Q: What does DFT-r2SCAN give for Hf24In7Ga8B24 (hafnium indium gallium boride) (P-62m)?
A: The formation energy is -0.8 eV/atom.

Q: What does DFT-r2SCAN give for Ag2Nb3O7F3 (P21)?
A: The magnetic moment is 0.0 μB/atom.

Q: What does DFT-HSE06 give for Sr2SeF2 (P-3m1)?
A: The calculated least direct gap is 3.87 eV, the calculated band gap with spin-orbit coupling is 3.72 eV, the density is 4.40 g/cm³ and the energy above competing phases is 50 meV/atom.

Task: estimate the DFT-r2SCAN result for the (0001) facet of Ti-Pd-Cu compound TiPd3Cu2 (P-3m1).
Answer: work function 4.5 eV

Q: What does r2SCAN+U give for low-temperature monoclinic BaBiO3 (P21/c)?
A: The calculated band gap is 0.3 eV.

Q: What does DFT-r2SCAN give for the (010) facet of ScFeGe2 (scandium iron germanide) (Pbam)?
A: The work function is 3.4 eV.

Q: What does DFT-r2SCAN give for the (211) facet of Y-Pd-Sn compound YPd6Sn (Fm-3m)?
A: The surface energy is 1.5 J/m2.

Task: estimate the RPBE against the same mixture result for Sc6FePd2 (P-62m) (compare: mixture).
Answer: energy in RPBE above the mixture of its competing phases 53 meV per atom

Q: What does DFT-r2SCAN give for KGa3O5 (potassium gallium oxide) (Pna21)?
A: The energy above competing phases is 36 meV/atom.

Q: What does DFT-r2SCAN give for ZrRhGe (zirconium rhodium germanide) (F-43m)?
A: The volume is 19 Å³/atom.

Q: What does optB86b-vdW give for InS2 (indium sulfide) (P-3m1)?
A: The density is 4.76 g/cm³, the energy above competing phases is 225 meV/atom and the states at Fermi level is 0.70 per eV per atom.

Task: estimate the r2SCAN+rVV10 result for Na5Fe4(AsO4)5(SeO4) (I-4c2).
Answer: magnetic moment 0.0 μB/atom